| Compound | Symmetry | Case | Method | Remark | Result |
|---|---|---|---|---|---|
| Al$_{3}$Y | P6$_{3}$/mmc, hexagonal | Y$_{i}$ center, near-⟨1-10⟩ Y-Al split interstitial on the Al site | r2SCAN | - | ΔV$_{rel}$, 96-site supercell 40.9 Å³; Q$_{Bader}$(Y_i) 0.80 e |
| β-silicon nitride | P6$_{3}$/m, hexagonal | B$_{Si}$–P$_{Si}$, ground-state configuration in each charge state | HSE06 | the pair may not be bound; not checked against measurements | relaxation volume at charge -2, Fermi level at the top of the valence band -4.8 Å³; trace of the relaxation volume tensor for q = -2, E$_{F}$ at the CBM -9.2 Å³; ∂E^f/∂ε$_{biax}$, (001) plane, tensile ε > 0, q = -2, E$_{F}$ = VBM 16 meV/%; dE_f/dε for uniaxial stress ∥ [100] (ε > 0 in tension, q = -2, E$_{F}$ = E$_{VBM}$, min. over orientations) -22 meV/%; maximum strain derivative of the defect formation energy over orientations, uniaxial tension along [100], charge state -2, Fermi level at the VBM 26 meV/% |